At the DFT (LDA) level, an O dopant on a N site (site 4 of 4) in GaAl3N4 (Cc, No. 9) (1/16 substitution) (remark: doubtful: it includes the strain energy of another functional's geometry) shows a substitution energy E_sub of -0.8 eV.
According to rVV10, Mg substituting for S (site 1 of 2) in S (P32) (1 in 27) has a substitution energy E_sub of -1.2 eV.
According to SevenNet-l3i5 (machine-learned potential), a Cl dopant on a N site in BaPdN (P42/mmc, No. 131) (1/8 substitution) (remark: doubtful) has a substitution energy E_sub of -1.2 eV.
At the r2SCAN+rVV10 level, an Al dopant on a Ga site in MAX-phase Ti2GaN (1/8 substitution) shows a substitution energy E_sub of 0.2 eV.
According to DFT (r2SCAN), a Cl dopant on an O site in nickel orthogermanate (Fd-3m, No. 227) (1/32 substitution) has a substitution energy E_sub of 3.9 eV.
At the optB88-vdW level, a Co dopant on a Fe site (site 2 of 2) in hexagonal BaFeO3 (1/6 substitution) (remark: doubtful: it includes the strain energy of another functional's geometry) shows a substitution energy E_sub of 1.2 eV.
According to WC, Bi substituting for Sn in SnWO5 (C2) (1 in 4) (remark: doubtful: it includes the strain energy of another functional's geometry) has a substitution energy E_sub of 2.5 eV.
According to hybrid DFT (HSE06), a Si dopant on an Al site (site 2 of 5) in Ga3Al5P5Sb3 (Pmm2, No. 25) (1/10 substitution) (remark: doubtful: it includes the strain energy of another functional's geometry) has a substitution energy E_sub of 1.8 eV.
At the DFT (r2SCAN) level, a Se dopant on a Ru site in RuAl2 (Fddd, No. 70) (1/8 substitution) shows a substitution energy E_sub of 5.2 eV.
According to PET-OMat-S (machine-learned potential), an Au dopant on a Pt site (next to 4 Co, 4 Mn, 2 Ni and 2 Pt) in Mn3Co2Pt2Ni5 (Pm, No. 6) (1/4 substitution) has a substitution energy E_sub of 0.7 eV.
At the DFT (PBEsol) level, a W dopant on a Nb site (3-fold site) in LiBa5Nb4O15 (R-3m, No. 166) (1/4 substitution) shows a substitution energy E_sub of 2.0 eV.
According to TM, a Ta dopant on an Y site in Y2RuNi (P4/mmm, No. 123) (1/16 substitution) (remark: doubtful: it includes the strain energy of another functional's geometry) has a substitution energy E_sub of 0.2 eV.
At the DFT (PBEsol) level, a Si dopant on a Ge site in ThGe (Fm-3m, No. 225) (1/16 substitution) shows a substitution energy E_sub of 0.3 eV.
At the hybrid DFT (HSE06) level, a Na dopant on a Cr site in cubic Laves phase TaCr2 (1/16 substitution) (remark: doubtful: it includes the strain energy of another functional's geometry) shows a substitution energy E_sub of 4.1 eV.
At the DFT (r2SCAN) level, a Cs dopant on a Rb site in RbLaTl2Br6 (R3, No. 146) (1/4 substitution) shows a substitution energy E_sub of -0.1 eV.
At the r2SCAN+rVV10 level, a Ba dopant on a Mg site in MgVI4 (R-3m, No. 166) (1/4 substitution) shows a substitution energy E_sub of -1.1 eV.